DFT results

α-Al2O3, Os at the Al position (Os_Al), net spin 1 μB at charge -4 and 2 μB at charge -5, in a metastable form at charge -4 | HSE06 + one-dimensional multiphonon theory (remark: one charge is never the lowest (negative U); the same atoms are lower as another defect; a lower electronic state was found; an unsure charge correction; the repulsion is overstated; such values missed their lab check badly, and real capture can be far faster) | electron capture cross-section σn at 300 K via direct multiphonon emission, defect charge q = -4 before capture: 1e-22 cm² | electron capture cross-section σn at 450 K via direct multiphonon emission, defect charge q = -4 before capture: 9.1e-22 cm² | electron capture coefficient Cn at 300 K by direct multiphonon capture, initial charge state -4: 1.9e-15 cm³/s | local Arrhenius activation energy of the electron-capture cross-section σn at about 300 K, trap charge -4 before capture: 0.15 eV
a single Rh adatom on bare rutile TiO2(110), unreacted with the surface | PBEsol (remark: the same calculation in r2SCAN+rVV10 missed its lab check; depends on the slab's thickness) | binding energy relative to the free atom (positive = bound): 3.20 eV
clean (0001) facet of Co, reaction Ru(EtCp)2 → C14H17Ru* + H* (by C-H scission; Ru(EtCp)2 = bis(ethylcyclopentadienyl)ruthenium) at a full inhibitor layer of butanethiol (bound by BuSH → C4H9S* + ½ H2; 6.1 per nm²), less one molecule per cell,, 1.47 nm² cell | r²SCAN+rVV10 (remark: an unconfirmed saddle) | C–H distance of the forming or breaking bond in the activated complex: 1.73 Å | H–Co distance of the forming or breaking bond in the activated complex: 1.57 Å | C–Co distance of the forming or breaking bond in the activated complex: 2.18 Å
gas-phase reaction ZrH3 → ZrH2 + H | ωB97M-V//PBE0-D3(BJ) (remark: not checked against measurements; a ground state's spin is unsure) | bond dissociation enthalpy (BDE) at 298 K: 307.3 kJ/mol | ΔG_rxn at 298 K and 1 bar: 275 kJ/mol | ΔG_rxn at 500 K and 1 bar: 253 kJ/mol | ΔG_rxn at 700 K and 1 bar: 231 kJ/mol
In7K2Sr (Cmcm), r2SCAN structure, axes a < b < c | HSE06 | ballistic conductance per unit area across the (001) plane: 0.146 ×10¹⁵ S/m² | ballistic conductance per unit area across the (100) plane: 0.199 ×10¹⁵ S/m² | ballistic conductance per unit area across the (010) plane: 0.159 ×10¹⁵ S/m² | ballistic conductance per unit area across the (110) plane: 0.194 ×10¹⁵ S/m² | ballistic conductance per unit area across the (101) plane: 0.199 ×10¹⁵ S/m² | ballistic conductance per unit area across the (011) plane: 0.166 ×10¹⁵ S/m²
AlN(0001), with NH2 on three in four of the top Al atoms and NH3 on the rest, after adsorbing 1.0 HF per nm², 1.00 nm² cell | r²SCAN+rVV10 (remark: the polar slab has an unscreened field) | number of back bonds broken in the simulation cell: 0.0
gas-phase reaction VO(NH2)3 → VO(NH2)2 + NH2 | a collision-limit estimate on r²SCAN-D4//PBE0-D3(BJ) (remark: not checked against measurements) | common logarithm of an upper bound on the high-pressure-limit rate constant in s⁻¹ at 200 °C: -16.2 | common logarithm of an upper bound on the high-pressure-limit rate constant in s⁻¹ at 300 °C: -10.2 | common logarithm of an upper bound on the high-pressure-limit rate constant in s⁻¹ at 400 °C: -6.1
gas-phase dissociative electron attachment e⁻ + In(NHMe)3 → In(NHMe)2 + NHMe⁻ | B2GP-PLYP-D3(BJ)//ωB97X-D3(BJ) (remark: not checked against measurements) | thermochemical threshold Eth(0 K): 2.29 eV
gaseous NbF3Cl2⁻, doublet, anion of: dichlorotrifluoroniobium | ωB97X-D3(BJ) | minimum Nb–F distance between central atom and ligand: 1.873 Å | longest Nb(center)–F(ligand) distance: 1.897 Å | r(Nb-Cl) (center to ligand): 2.432 Å | bond angle ∠(Cl–Nb–Cl): 177 deg | smallest Cl–Nb–F bond angle: 88 deg | widest Cl–Nb–F angle: 91 deg
monoclinic O2Zr, C interstitial defect (C_i), charge +1, spin 1/2, about C1 symmetry, nucleus: O with 3 Zr at 2.02 to 2.13 Å, 2.56 Å from the atom with the most spin | r²SCAN on HSE06 geometries (remark: this charge is never the stable one) | ∫(ρ↑ − ρ↓) dV over the atom's Voronoi cell: 0.014 electrons
GaN (P63mc), Fe on Ga's site at the threading edge (a-type) dislocation, Burgers vector 1/3⟨11-20⟩, line along [0001], glide plane (1-100), core structure: 5/7 ring, one defect per 10.4 Å of line | r2SCAN (remark: not checked against measurements) | charge transition level ε(+1/-1) at the dislocation core, relative to the bulk VBM: 1.58 eV | Fermi level above the bulk VBM at which the defect in the bulk changes between charge states +1 and 0: 0.01 eV
dissociation of InF3(CO) into InF2(CO) and F in the gas phase | CCSD(T)//ωB97X-D3(BJ) (remark: not checked against measurements) | bond strength (BDE, 0 K): 4.70 eV
ordered Hf0.5Zr0.5O2 (P-1), Ta at the Zr position (Ta_Zr), an ordered alloy | r2SCAN | shortest Ta–O bond length, q = 0: 2.02 Å | off-centre displacement of the Ta atom at charge 0: 0.03 Å | shortest Ta–O bond length, q = -1: 2.09 Å | off-centre displacement of the Ta atom at charge -1: 0.06 Å
AlRu (Pm-3m), Mn at the Ru position (Mn_Ru) | PBEsol (remark: not checked against measurements) | relative formation energy of Mn (most stable site = 0) under extreme Ru-rich conditions, at which a native defect forms at no energy cost: 1.57 eV | relative formation energy of Mn (most stable site = 0) under extreme Al-rich conditions, at which a native defect forms at no energy cost: 0.00 eV | ΔEf relative to the most stable Mn site (midpoint chemical potentials): 0.43 eV
a stack of MoSe2, WSe2 and WSe2 (bottom to top) in AbA CaC BcB stacking, sites lettered from the bottom, anions in capitals, strained to a common lattice | LDA (remark: not checked against measurements; the LDA lacks long-range dispersion) | interlayer binding energy per interface: 12.63 meV Å⁻²
extra strontium atom in organosilicate glass (SiCOH) in which every Si bears one methyl group, mean over cells' lowest sites | PBEsol on r²SCAN geometries (remark: not checked against measurements; the glass is a bond-switching model) | (+2/0) thermodynamic transition level above the valence band edge: 3.16 eV
α-cristobalite SiO2(101) with 4.9 single silanols per nm², reaction O-HfBr3* + H2O + H2O → O-HfBr2(OH)* + HBr + H2O (co-reactant's ligand exchange; following O-H* + HfBr4 → O-HfBr3* + HBr; the grafted Hf is bonded to one O and one OH of the surface), 1.63 nm² cell | ωB97M-V//r²SCAN+rVV10 (remark: not checked against measurements) | coadsorption energy of the two molecules prior to reaction (negative when bound): -1.79 eV | reaction energy after desorption of the gaseous product, relative to the separated reactants: 0.22 eV
5-layer stack of WSe2 in AbA CaC AbA CaC AcA stacking, sites lettered from the bottom, anions in capitals | rev-vdW-DF2 (remark: not checked against measurements) | lattice constant set equal to that of the freestanding monolayer: 3.299 Å | interlayer binding energy per interface: 22.63 meV Å⁻² | out-of-plane potential difference (top minus bottom, in vacuum): 53.2 mV | out-of-plane 2D polarization (positive upward): 0.471 pC/m
organosilicate glass (SiCOH) with CH3/Si = 1 (Si22C22O33H66 model), reaction Si-O + HBr → Si-Br + H-O of one molecule with one Si-O bond, mean over 3 typical bonds | r²SCAN on r²SCAN+rVV10 geometries (remark: barely checked against measurements; the glass is a bond-switching model; probably about 0.2 eV too low, to judge by coupled cluster on molecules) | reaction barrier measured from the free molecule and the empty glass: 1.50 eV | activation energy relative to the molecule's lowest-energy state next to the bond: 1.38 eV
corundum-type Ga2O3, Sb at the Ga position (Sb_Ga), neutral, 1e20 defects/cm³ | HSE06 (partly with r²SCAN force constants) + T-matrix and Boltzmann transport (remark: the same calculation in r2SCAN missed its lab check) | average mass-only phonon-defect scattering rate at 1.5 THz: 0.17 ns⁻¹ | average mass-only phonon-defect scattering rate at 2 THz: 0.69 ns⁻¹ | average mass-only phonon-defect scattering rate at 3 THz: 9.3 ns⁻¹ | average mass-only phonon-defect scattering rate at 4 THz: 33 ns⁻¹ | average mass-only phonon-defect scattering rate at 6 THz: 23 ns⁻¹ | average mass-only phonon-defect scattering rate at 8 THz: 23 ns⁻¹
GaInO4Zn (P2/m), Se at the O position (Se_O), with its cations ordered, on the O site with 2 Ga + 2 Zn neighbours at a mean 2.03 Å, net spin 1 μB at charge +1 and 0 μB at charge 0, in a metastable form at charge 0 | r2SCAN (remark: one charge is never the lowest (negative U); this method missed its lab check) | (+1/0) thermodynamic transition level above the valence band edge: 0.53 eV | (+1/0) thermodynamic transition level below the conduction band edge: 1.26 eV
C segregating to the (21-31) twin boundary of hexagonal close-packed Ru, one solute atom per 0.93 nm² | r2SCAN (remark: only its sign was checked against measurements; the host has moments that may be an artifact) | ΔW_sep per solute atom (Rice-Wang), solute at the most stable site of either fracture surface, negative for embrittlement: -0.55 eV | ΔW_sep (solute at its lowest-energy fracture-surface site): -0.09 J/m²
gaseous MoH2Cl3, name: trichlorodihydridomolybdenum | ωB97X-D3(BJ) | widest Cl–Mo–H angle: 126 deg | bond angle ∠(H–Mo–H): 48 deg
ZrO2:Sc (Pca2₁, 6.25% cation-site substitution, 1.56% of O sites vacant for charge balance), stress-free, one quasi-random Zr30Sc2O63 cell | HSE06 (remark: not checked against measurements) | K_VRH: 205 GPa | G_VRH: 102 GPa
Cu (Fm-3m), freestanding 1.86-nm-thick (111)-oriented thin film, 9 atomic layers, with 9 O atoms/nm² adsorbed in an ordered layer on the top face | r2SCAN (remark: not checked against measurements; magnetic here, unlike the bulk, perhaps spuriously) | surface binding energy per adsorbed O atom with respect to ½ O2 (negative if favourable, not ZPE-corrected): -1.14 eV
Cl on O's site in amorphous In-Zn oxide (In:Zn = 5:1), at an O site originally bonded to Zn at 2.04 Å, In at 2.27 Å, In at 2.32 Å, In at 2.43 Å, In at 2.53 Å | DD-PBE0 (remark: a learned potential made the glass; not checked against measurements; one site in one model) | (+1/-1) thermodynamic transition level below the conduction band edge: -0.86 eV
(Mg, Ge)-codoped w-AlN with Mg on 16.7% and Ge on 16.7% of cation sites, stress-free, one quasi-random Al32Mg8Ge8N48 cell | r²SCAN+rVV10 | effective coordination number of N: 3.8 | mean bond length of nitrogen atoms: 1.902 Å
initially bare Pd(111), after adsorbing 22.9 H per nm², 0.79 nm² cell | rev-vdW-DF2//r²SCAN+rVV10 (remark: its electronic state is in doubt; r2SCAN+rVV10 missed its lab check on level shifts; r2SCAN+rVV10's magnetism here may be an artefact) | work function: 5.55 eV | work function change upon surface modification: 0.05 eV
HfO2:Tb (Pca2₁, 12.5% cation-site substitution, 3.12% of O sites vacant for charge balance), stress-free, one quasi-random Hf28Tb4O62 cell, single domain, axis 1 the long one and 3 along the polarization as counted from fluorite | HSE06 (remark: not checked against measurements) | piezoelectric coefficient d33: -0.8 pm/V | piezoelectric coefficient d31: -0.2 pm/V | piezoelectric coefficient d32: -2.2 pm/V | piezoelectric coefficient d15: 1.5 pm/V | piezoelectric coefficient d24: 7.2 pm/V | d33,f of a substrate-clamped film along the c axis: -1.60 pm/V
gas-phase dissociative electron attachment e⁻ + Ru(CO)2(CNMe) → Ru(CO)2⁻ + CNMe, CNMe: methyl isocyanide | CCSD(T)//ωB97X-D3(BJ) (remark: not checked against measurements) | thermochemical threshold Eth(0 K): 0.56 eV
amorphous phase of In-Ga-Zn-O with 2:3:1 cation stoichiometry, Zn atom (neighbours O at 1.95, 2.00, 2.01 and 2.03 Å; nearest metal Zn at 2.71 Å; 4.12 Å from the defect) at an O vacancy (charge +1; the missing O was bonded to 1 In and 2 Ga; nearest metals Ga at 1.8 Å, In at 2.1 Å, Ga at 2.6 Å, Ga at 3.4 Å and Ga at 3.7 Å) | HSE06 on r²SCAN geometries (remark: a learned potential made the glass; this form is never the stable one in HSE06) | Ns↑ − Ns↓ in the atom's PAW sphere: 0.002 electrons | atomic p spin population (PAW sphere): 0.001 electrons | d spin density integrated over the atom's PAW sphere: 0.000 electrons
TaC (Fm-3m), Ge migration by the interstitial mechanism | r2SCAN | QTAIM (Bader) net atomic charge of Ge at the saddle point: 0.69 e | Ge magnetic moment at the saddle point: 0.0 μB | relaxation volume ΔV_rel at the transition state: 23.9 Å3 | minimum Ge-C distance at the transition state: 1.83 Å | minimum Ge-Ta distance at the transition state: 2.21 Å